{"compound": "4H-CSi", "space_group": "P6_3mc, hexagonal", "system": "C-site H (H_{C}), 4H polytype, quasi-cubic (k) C site, charge -1, H relaxed off the site", "method": "GGA-PBEsol", "remark": "from a small supercell, whose images affect the defect strongly", "shortest H–Si distance among the neighbors of H and of its initial site [angstrom]": 1.58, "H–Si distance for the 2nd nearest Si atom among the neighbors of H and of its initial site [angstrom]": 1.64, "distance r(H–Si) to the 3rd nearest of the Si atoms adjacent to H or to its site before relaxation [angstrom]": 2.37, "shortest H–C distance among the neighbors of H and of its initial site [angstrom]": 2.46, "hydrogen–silicon separation for the 4th closest Si in the combined coordination environment of H and its unrelaxed site [angstrom]": 2.51}